Simulation summary

Calculations on ZrTi2VC4 [C2/m] (-1.2% biaxial strain in the (001) plane) with PET-MAD-S 1.6 (machine-learned potential) yield an E(ε) − E(0) of 5.074 meV/atom and a direction-averaged in-plane stress σ$_{ip}$ (positive for tension) of -6.524 GPa.

Calculations on C8H26Al2N4 [P-1] (+1% biaxial strain in the (001) plane) with rVV10 yield an E(ε) − E(0) of 0.028 meV/atom and a direction-averaged in-plane stress σ$_{ip}$ (positive for tension) of 0.218 GPa.

With PET-OMat-S (machine-learned potential), we obtain for AlB2-type PuB$_2$ (+2% uniaxial strain along [0001]) (remark: not the ground state) an E(ε) − E(0) of 2.754 meV/atom and an applied uniaxial stress (σ > 0 for tension) of 3.277 GPa.

With PET-OMat-S (machine-learned potential), we obtain for Sc$_4$AuAg$_2$Cd [R$\bar{3}$m, no. 166] (+1% uniaxial strain along [0001]) an E(ε) − E(0) of 0.738 meV/atom and an applied uniaxial stress (σ > 0 for tension) of 1.126 GPa.